At the r2SCAN+rVV10 level, Pbcn V2C(110) on Fd-3m LuRh2(110) shows a work of separation of 5.15 J m⁻², a minimum atom–atom distance between film and substrate of 2.41 Å and a work function of V₂C minus that of LuRh₂ of -0.476 eV. According to r2SCAN+rVV10, P-3m1 Sb2Te(0001) on Cmmm BiTi8O7(010) has a work of separation of 0.948 J m⁻², a minimum atom–atom distance between film and substrate of 2.88 Å and a work function of Sb₂Te minus that of BiTi₈O₇ of 1.64 eV. According to a dielectric-dependent hybrid + spin-orbit coupling, the junction between KTaₓSb₁₋ₓO₃ (x = 0.25) and sodium tantalate on a (001) SrTiO₃ substrate has a hole barrier from KTa₀.₂₅Sb₀.₇₅O₃ into NaTaO₃ of -0.288 eV, a calculated bandgap of KTa₀.₂₅Sb₀.₇₅O₃ of 3.58 eV and a calculated bandgap of NaTaO₃ of 4.45 eV. According to r2SCAN+rVV10, a film of cubic barium selenide (100) on cubic magnesium germanide (110) has a work of separation of 0.512 J m⁻², a minimum atom–atom distance between film and substrate of 2.73 Å and an interface dipole of -1.22 eV. According to r2SCAN+rVV10, a film of cubic LaRu₂(100) on layered perovskite Ca₃Ti₂O₇(100) has a minimum atom–atom distance between film and substrate of 1.97 Å and an interface dipole of 1.51 eV. According to r2SCAN+rVV10, a film of trigonal discandium carbide (011̄1) on tetragonal barium trisulfide (100) has a minimum atom–atom distance between film and substrate of 1.79 Å and an interface dipole of -1.42 eV. At the r2SCAN+rVV10 level, a film of orthorhombic platinum silicide (101) on hexagonal lanthanum fluoride selenide (0001) shows a minimum atom–atom distance between film and substrate of 2.47 Å and an interface dipole of 0.185 eV. According to r2SCAN+rVV10, a film of trigonal magnesium bromide (0001) on 4H-CdBr₂(0001) [4H polytype] has a work of separation of 0.196 J m⁻², a minimum atom–atom distance between film and substrate of 3.94 Å and an interface dipole of -0.0494 eV. According to r2SCAN+rVV10, a film of body-centered cubic silver phosphate (110) on hexagonal Ba₄Ta₂O₉(101̄0) has a work of separation of 0.810 J m⁻², a minimum atom–atom distance between film and substrate of 2.02 Å and an interface dipole of 1.62 eV. According to r2SCAN+rVV10 with HSE06 band edges, the orthorhombic calcium sulfate (100)/orthorhombic silver thiophosphate (100) interface has a hole barrier from CaSO₄ into Ag₃PS₄ of -2.85 eV and an electron barrier from Ag₃PS₄ into CaSO₄ of 3.07 eV. According to r2SCAN+rVV10, BL WSSe (remark: this method failed a lab check: work of separation) has a work of separation of 0.356 J m⁻². At the r2SCAN+rVV10 level, Pb(111) on N-ended Ta2N(−12−11) (ε-Fe2N structure) shows a work of separation of 1.52 J m⁻², an adhesion work (no more than twice the surface energy of the metal) of 0.931 J m⁻², an equilibrium contact angle of 0 degrees and a metal–substrate distance of 1.81 Å. At the r2SCAN+rVV10 with HSE06 band edges level, a cubic PtSn₂(111)/rhombohedral Ca₂AsI(0001) Schottky contact (remark: this method failed a lab check: a barrier's change between two metals on one substrate) shows a φBn of 1.18 eV and a φBp of 0.926 eV. At the r2SCAN+rVV10 level, P21/c Ba2TiO4(001) on Pm-3m SrTiO3(100) shows a work of separation of 1.23 J m⁻², a minimum atom–atom distance between film and substrate of 1.93 Å and an interface dipole of -1.91 eV. According to r2SCAN+rVV10, Pna21 ZnSiN2(010) on P-43m Cu3NbS4(110) has a work of separation of 0.888 J m⁻², a minimum atom–atom distance between film and substrate of 1.89 Å and an interface dipole of 0.415 eV. At the r²SCAN level, Al in the Cu matrix (T = 850 K) shows a GB segregation free energy of -0.149 eV, a lowest site segregation energy ΔE_seg of -0.232 eV and a solute misfit volume of 2.64 Å^3. At the r2SCAN+rVV10 with HSE06 band edges level, the monoclinic Bi₂In₄S₉(001)/cubic lithium bromide (100) interface shows a hole barrier from Bi₂In₄S₉ into LiBr of 0.811 eV and an electron barrier from LiBr into Bi₂In₄S₉ of -3.02 eV. At the r2SCAN+rVV10 with HSE06 band edges level, 1L molybdenum diselenide supported on tin(100) (remark: this method failed a lab check: a barrier's change between two contacts, against spectra) shows a φBn of 0.692 eV and a φBp of 1.11 eV. At the r²SCAN level, Mg2Ir5AlB2 [P4/mbm] shows a density of 13.66 g/cc, an energy relative to competing phases of -55 meV atom⁻¹, an atomization energy per atom of 6.17 eV per atom and an electronic DOS g(EF) of 0.25 per eV per atom. At the an estimate of the branch point (r2SCAN) level, orthorhombic Mg₂ZnSe₂S [Cmc2₁, orthorhombic] shows a branch-point energy EBP above the valence-band edge of 1.94 eV. At the r2SCAN+rVV10 level, Im-3m Li(110) on P63/mmc PtSb(10-10) shows a work of separation of 1.99 J m⁻², a minimum atom–atom distance between film and substrate of 2.60 Å and a work function of Li minus that of PtSb of -1.37 eV. At the r2SCAN+rVV10 level, a film of 3C-Ag(110) on proustite silver thioarsenite (112̄0) shows a minimum atom–atom distance between film and substrate of 2.45 Å and an interface dipole of -0.784 eV. At the r2SCAN+rVV10 level, Pd(111) on In2O3(110) (bixbyite structure) shows a metal–substrate distance of 1.99 Å. At the r2SCAN+rVV10 with HSE06 band edges level, 1L tin monosulfide supported on nickel monoaluminide (110) (remark: this method failed a lab check: a barrier's change between two contacts, against spectra) shows a φBn of 0.932 eV and a φBp of 1.21 eV.